Simulation summary

Nb-Rh-Al compound NbRh2Al (#225) / DFT (LDA) / volume 14 Å^3/atom
niobium tungsten ruthenium carbide Nb2W2RuC5 (#156) / DFT (PBEsol) / lowest optical-branch frequency at the BZ center (negative for an imaginary mode) 84.73 cm⁻¹ / phonon contribution to the basal-plane electrical resistivity at 300 K 23.68 uOhm cm / c-axis ρe-ph at 300 K 275.9 uOhm cm / dimensionless electron–phonon coupling λel-ph 0.329 / electron mean free path (EMFP) at 300 K 5.365 nm
K2Ta2SeS3 (#156) / r2SCAN+rVV10+SOC / electron effective mass 0.79 m_0
thallium scandium fluoride TlScF6 (#148) / HISS (remark: without LO-TO splitting) / maximum zone-center phonon frequency (no LO-TO splitting) 637 cm⁻¹
LiClF2 (#12) / PET-MAD-S 1.6+D3(BJ) (machine-learned potential) / volume 13 Å^3/atom
Co-Ni compound CoNi (#166) / TM / calculated band-gap energy 0.0 eV
BaSrAg4Ge2Si2 (#38), under biaxial strain of +4.5% in the (001) plane / DFT (r2SCAN) / lattice parameter a 6.660 Å / b lattice parameter 6.675 Å / c 10.22 Å / theoretical density 6.269 g/cc / average nearest-neighbor distance ⟨dNN⟩ 2.717 Å / distance from barium to the closest atom in its first coordination shell 3.480 Å
Au-Cu-Ag compound AuCu4Ag (#216) / hybrid DFT (HSE06) / formation energy per atom 0.0 eV atom⁻¹
zirconium platinum gallium antimonide Zr2Pt2GaSb (#122), pressurized to 1 GPa / DFT (r2SCAN) / volume 21 Å^3/atom
Fe4Ir (I4/m), +2% uniaxial strain along [110] / DFT (r2SCAN) / volume 13 Å^3/atom
lanthanum bismuth aluminum oxide LaBiAl2O6 (#107) / G0W0+BSE / refractive index n at 589 nm with electron-hole interaction 2.277
Cs2NaRhF6 (Fm-3m), +4.5% biaxial strain in the (001) plane / hybrid DFT (HSE06) / calculated smallest direct gap 4.345 eV